Al4Ga4N5As3 [P3m1, #156] by PBEsol => heat of formation -0.50 eV per atom
AgNaCs2F6 [Fm-3m, #225] by optB88-vdW => heat of formation -2.33 eV per atom
Lu4CTe3 [Cmmm, #65] by r2SCAN => heat of formation -1.18 eV per atom
Ni12CoSn3 [P4/mmm, #123] by MACE-MPA-0 (machine-learned potential) => heat of formation -0.12 eV per atom
InGe3O6H3 [R3m] by PBEsol => heat of formation -1.02 eV per atom
AlCo4Pt4 [I4/mmm, #139] by SevenNet-0 (machine-learned potential) => heat of formation -0.25 eV per atom
Mn5C3 [I4/mcm, #140] by r2SCAN (remark: doubtful: a missing or small moment may come from starting with too little spin, or none) => heat of formation 0.36 eV per atom
kaliochalcite (KH3Cu2S2O10) by r2SCAN => heat of formation -1.38 eV per atom
Hg4SSeTe2 [I-4, #82] by PBEsol+D3 (remark: doubtful: it includes the strain energy of another functional's geometry) => heat of formation -0.15 eV per atom
Sn5Se6 [R-3m, #166] by vdW-DF-cx => heat of formation -0.49 eV per atom
Ni2Fe3 [P4/mmm, #123] by SevenNet-0 (machine-learned potential) => heat of formation -0.03 eV per atom
Zn2AuTi [P4/mmm, #123] by SCAN+rVV10 => heat of formation -0.35 eV per atom
Sn2InCo3 [P4mm, #99] by rev-vdW-DF2 => heat of formation 0.15 eV per atom
Co9AuSn2 [P-3m1] by r2SCAN (remark: doubtful: it includes the strain energy of another functional's geometry) => heat of formation 0.17 eV per atom
Pb2ScBiSn2O9 [Cmmm] by HSE06 (remark: doubtful: it includes the strain energy of another functional's geometry) => heat of formation -1.65 eV per atom
CoMn2Si [F-43m, #216] by r2SCAN => heat of formation -0.20 eV per atom